According to r²SCAN, LaZnSi in P6₃/mmc has a density of 5.708 g/cm³, a mean distance to the nearest neighbour of 2.711 Å, a lattice constant a of 4.200 Å, a lattice constant c of 8.850 Å and a mean distance from the La site to its 12 nearest neighbours of 3.283 Å.

At the PBEsol level, YScZn₄ in C2/m shows a density of 6.222 g/cm³, a mean distance to the nearest neighbour of 2.719 Å, a lattice constant a of 11.29 Å, a lattice constant b of 3.109 Å, a lattice constant c of 6.256 Å and a β of the conventional cell of 106.0 °.

According to r²SCAN+D3(BJ), AlSe in R3m has a density of 3.539 g/cm³, a mean distance to the nearest neighbour of 2.442 Å, a lattice constant a of 3.740 Å, a lattice constant c of 24.63 Å and a mean distance from the Al site to its 4 nearest neighbours of 2.474 Å.

According to r²SCAN, WNb in P4₂/mmc has a density of 13.41 g/cm³, a mean distance to the nearest neighbour of 2.641 Å, a lattice constant a of 5.138 Å, a lattice constant c of 5.192 Å and a mean distance from the Nb site to its 14 nearest neighbours of 2.999 Å.

At the r²SCAN level, Au₂B in P6₃/mmc shows a density of 15.48 g/cm³, a mean distance to the nearest neighbour of 2.287 Å, a lattice constant a of 3.152 Å, a lattice constant c of 10.09 Å and a mean distance from the Au site to its 3 nearest neighbours of 2.287 Å.

At the r²SCAN level, RbSe₃Br in R3m shows a density of 3.650 g/cm³, a mean distance to the nearest neighbour of 2.736 Å, a lattice constant a of 7.790 Å, a lattice constant c of 10.45 Å and a mean distance from the Se site to its first shell of neighbours of 2.409 Å.

According to PBEsol, Cs3RbTlBr5 in P1 has a density of 4.199 g/cm³, a mean distance to the nearest neighbour of 3.360 Å, a lattice constant a of 7.059 Å, a lattice constant b of 8.540 Å, a lattice constant c of 8.572 Å and a mean distance from Cs to its 6 nearest neighbours of 3.555 Å.

At the r²SCAN level, K₃Mg₂F₇ in I4/mmm shows a density of 2.989 g/cm³, a mean distance to the nearest neighbour of 2.163 Å, a lattice constant a of 3.971 Å, a lattice constant c of 21.06 Å and a mean distance from the Mg site to its 6 nearest neighbours of 1.989 Å.

According to r²SCAN+D3(BJ), In₂Al₄Se₅S in Cm has a density of 4.046 g/cm³, a mean distance to the nearest neighbour of 2.439 Å, a lattice constant a of 17.32 Å, a lattice constant b of 3.772 Å, a lattice constant c of 9.923 Å and a β of the conventional cell of 104.6 °.

At the r²SCAN level, InGa₄AlP₆ in P3m1 shows a density of 3.962 g/cm³, a mean distance to the nearest neighbour of 2.380 Å, a lattice constant a of 3.897 Å, a lattice constant c of 19.33 Å and a mean distance from the P site to its 4 nearest neighbours of 2.398 Å.

According to r²SCAN, Ca₂Rh₂Mg in Immm has a density of 4.841 g/cm³, a mean distance to the nearest neighbour of 2.796 Å, a lattice constant a of 4.193 Å, a lattice constant b of 5.833 Å, a lattice constant c of 8.704 Å and a mean distance from the Mg site to its 4 nearest neighbours of 2.635 Å.

At the r²SCAN level, ZrTi₂N₃ in R32 shows a density of 6.111 g/cm³, a mean distance to the nearest neighbour of 2.152 Å, a lattice constant a of 5.232 Å, a lattice constant c of 15.74 Å and a mean distance from the Ti site to its 6 nearest neighbours of 2.161 Å.